DFT results

Calculations on ordered Al$_2$Te$_{0.5}$Se$_{2.5}$ in C2 with HSE03 yield a calculated bandgap energy of 1.50 eV.
Calculations on MgIr2Ga2 in P4/mbm with MACE-MPA-0 (machine-learned potential) yield a heat of formation of -0.46 eV/atom.
Calculations on CCr$_2$Sr$_4$ in I4$_1$/amd with SevenNet-l3i5 (machine-learned potential) (remark: not the ground state) yield a K$_0$ of 22 GPa.
With r²SCAN, we obtain for CdSnTe$_2$ in P4/mmm a calculated density of 6.720 g/cm3, a mean distance to the closest neighbouring atom of 3.107 Å, a lattice parameter along the a axis of 4.398 Å, a lattice constant c of 6.214 Å and an average nearest-neighbor distance at the 6-coordinate Cd site of 3.109 Å.
Calculations on I$_4$LiY in C2/m with rev-vdW-DF2 yield an electron effective mass m* of 0.77 mₑ.
With revTPSS, we obtain for CdKO$_2$Rb in I4mm (under biaxial strain of +1.5% in the (001) plane) a V/N of 24.1 Å^3/atom.
With HISS, we obtain for AgK$_5$O$_2$Se in P4/mmm a calculated minimum direct band gap of 3.384 eV and a hole effective mass m$_h$* harmonically averaged over directions of 1.591 mₑ.
With HSE12s, we obtain for Co$_2$Sb$_2$Y in I4/mmm an electronic density of states near the Fermi level (within about 0.2 eV) of 0.470 states/eV per atom, a spin polarization near E$_F$ of -9.16 % and a maximum site-projected spin moment of 1.759 Bohr magnetons.